Calculated properties

We ran ωB97X-D3(BJ) on gaseous ZnEtCl⁺ (doublet, cation of: chloro(ethyl)zinc) and found that its ZPE is 1.717 eV. We ran PBE0-D3(BJ) on r2SCAN+rVV10 geometries on one HCl molecule in densified SiO2 glass (at one cell's bottleneck, in a ring of 10 Si and 10 O atoms, centred 2.08 Å from the nearest atom of the undisturbed glass, closest contact H to O 1.97 Å) (remark: not checked against measurements; the glass is a bond-switching model; for the intact gas, which may also react with the glass) and found that its permeation energy barrier ΔE_perm (top of the easiest pathway through the glass, with the free gas as zero) is 1.65 eV and its diffusion barrier (highest point on the lowest-barrier path through the glass, relative to the lowest-energy site) is 2.04 eV. We ran DFT (r2SCAN) on a freestanding 0.67-nm-thick (010)-oriented thin film of NiSi in Pnma, orthorhombic (4 atomic layers) and found that its Fermi-level DOS per atom is 0.357 states/(eV atom). We ran a collision-limit estimate on ωB97M-V//PBE0-D3(BJ) on the gas-phase reaction IrCl(CO)2 → Ir(CO)2 + Cl (remark: not checked against measurements; spin-orbit coupling is treated only roughly) and found that its upper-limit estimate of log10(k∞ / s⁻¹) at T = 200 °C is -24.3, its upper-limit estimate of log10(k∞ / s⁻¹) at T = 300 °C is -17.2 and its upper-limit estimate of log10(k∞ / s⁻¹) at T = 400 °C is -12.3. When the reaction H* + H* → H2(g) (recombinative desorption) at the two atoms of one dimer (Si-H and Si-H) on Si(001)-(2×1)-H surface, one C atom located just below the surface reaction site (2.36 nm² cell) is calculated with RPBE//r2SCAN+rVV10 (remark: r2SCAN+rVV10 missed its lab check on barriers), the reaction barrier is 2.50 eV and the activation energy of the reverse reaction starting from the adsorbed products is 0.61 eV. We ran PBEsol on rescaled r2SCAN geometries on a freestanding 1.84-nm-thick (111)-oriented thin film of Al in Fm-3m, cubic (8 atomic layers, 300 K, current along [10-1]) (remark: not checked against measurements) and found that its width-normalized ballistic conductance at ΔEF = -0.2 eV is 28.6 G₀/nm, its width-normalized ballistic conductance at ΔEF = -0.1 eV is 29.2 G₀/nm, its width-normalized ballistic conductance at ΔEF = +0.1 eV is 28.7 G₀/nm and its width-normalized ballistic conductance at ΔEF = +0.2 eV is 28.6 G₀/nm. We ran ωB97M-V//ωB97X-D3(BJ) on the gas-phase dissociative ionization e⁻ + Ni(MeCp)(allyl) → Ni(MeCp)⁺ + allyl + 2 e⁻ (remark: not checked against measurements; the double hybrid and the other functionals disagree; a ground state's spin is unsure) and found that its 0 K thermochemical threshold energy is 9.61 eV. We ran PBE0-D3(BJ)//ωB97X-D3(BJ) on the product complex of the gas-phase ligand exchange Mo(N(CH3)2)4 + SiH2Cl2 → Mo(N(CH3)2)3Cl + SiH2ClN(CH3)2 (singlet) (remark: not checked against measurements) and found that its ΔH_298 with respect to the isolated reactants is -73.6 kJ mol⁻¹. When the gas-phase dissociation InMe2(OiPr)⁺ → InMe2 + OiPr⁺ (rearranged) is calculated with ωB97M-V//ωB97X-D3(BJ) (remark: not checked against measurements), the ΔE of dissociation at 0 K is 0.91 eV. We ran DFT (LDA) on P42/nmc tetragonal ZrO2, Sr on 3.12% of cation sites, compensating O vacancies on 1.56% of O sites (clamped to the polar phase's (001) plane at -3% biaxial strain, in its own lowest orientation, one quasi-random Zr31SrO63 cell) (remark: not checked against measurements) and found that its computed energy gap (counting any defect levels) is 3.79 eV. When CaRh2Ge2 in I4/mmm ((110) top surface, current in that plane and perpendicular to [1-10], single crystal with fully diffuse surfaces) is calculated with r2SCAN + a Boltzmann size-effect model (remark: not checked against measurements; its bulk resistivity comes from a calculation that missed its lab check), the 295 K resistivity of a square nanowire, 5 nm × 5 nm cross-section is 30.9 uOhm cm, the 295 K resistivity of a square nanowire, 10 nm × 10 nm cross-section is 20.0 uOhm cm and the 295 K resistivity of a square nanowire, 20 nm × 20 nm cross-section is 14.3 uOhm cm. When an isolated slab with 6 metal-atom layers built from bulk P42/nmc Hf0.5Zr0.5O2 in the (110) orientation (indexed on a 3.6 × 3.6 × 5.2 Å cell, Hf and Zr in alternate planes, with 1 H2O taken up on each face per 26 Å² cell) is calculated with HSE06 on r2SCAN+rVV10 geometries (remark: this method missed its lab check; it may have no barrier to the lower form; sensitive to the arrangement of H; only metastable; the k-mesh can miss a band edge), the IP (bulk VBM, average of both sides) is 7.91 eV. When a Ga atom (bonded to 5 O; 3.86 Å from the defect) at an O vacancy holding two H (charge +2; as one H on metal and a hydroxyl; the missing O was bonded to 1 In, 1 Ga and 1 Zn; nearest metals Ga at 1.8 Å, In at 2.4 Å, Zn at 2.5 Å, Zn at 3.0 Å and Ga at 3.6 Å) in amorphous-phase InGaZnO4 is calculated with HSE06 on r2SCAN geometries (remark: such values missed their lab check; a learned potential made the glass), the C_Q(⁷¹Ga) is -16.9 MHz. We ran rev-vdW-DF2 on Cl substituting for Co at the coincidence interface of Si-terminated CoSi2(111) with two sheets of graphene (one solute atom per 1.10 nm², matched at 3:7 surface cells, rotated by 10.9°, graphene strained by 0.1% and 0.1%) (remark: not checked against measurements; an idealized interface, with no sites tried inside the graphene; the solute relaxes over 1 Å off that site) and found that its E_seg,min (from a substitutional site in bulk CoSi2, negative if bound) is -2.88 eV. We ran LAK + Boltzmann transport with a constant mean free path on famatinite-type Cu3SbSe4 (r2SCAN structure) (remark: the same calculation in r2SCAN missed its lab check) and found that its low-field Hall coefficient R0 for H ∥ a at T = 295 K is 24.6 ×10⁻¹⁰ m³/C, its low-field ordinary RH (295 K, H ∥ c) is -3.88 ×10⁻¹⁰ m³/C and its directionally averaged low-field Hall coefficient R0 at T = 295 K is 15.1 ×10⁻¹⁰ m³/C. We ran r2SCAN ΔSCF on r2SCAN+rVV10 geometries on a surface O atom (bonded to H and Hf, and to Zr of the adsorbate; donating an H bond to O; level with the adsorbate-free surface's top heavy atom) beside intact adsorbed ZrCp(NMe2)3 on OH-terminated amorphous HfO2 (6.7 OH nm⁻²) (coverage 0.84 per nm²) (remark: its lab check passed, but had no case like this; one small patch, and a learned potential made the glass; a bond of the surface opens) and found that its O 1s BE (vs. E_vac of the adsorbate-free surface, one-point calibration to experiment) is 535.33 eV, its oxygen 1s core-electron binding energy shift (ΔCEBE) from the same level in the substrate is 0.98 eV, its initial-state component of the O 1s binding energy shift with respect to the substrate line is 0.34 eV and its O 1s final-state shift vs. the substrate line is 0.64 eV.